- Mo1 N3 Sr1 (space group P1, No. 1), Si_N defect, Wyckoff 1a, (x, y, z) = (0.65, 0.38, 0.68), μi fixed by the compound's decomposition products: r2SCAN with HSE06 band edges defect formation energy E^f for a mid-gap Fermi level 3.31 eV